[r2SCAN+SOC] TaWMo2 (space group Immm), (100) surface, 11.1 Å film: E_vac − EF = 4.10 eV
[optB88-vdW] Hf2ZrIn3, (010) film, about 13 Å thick ({110} on the underlying tetragonal axes), with Ga for the outermost In: E_vac − EF = 3.88 eV
[rVV10] Mg₄Pt₂Ga₃, (100) surface slab, ca. 14 Å thick, in the ordered crystal's own setting, outermost Mg sites occupied by Li: E_vac − EF = 3.23 eV
[r2SCAN] (101̄0)-oriented Y₆MnAs₂ surface (space group No. 189), film thickness 13.5 Å: E_vac − EF = 3.10 eV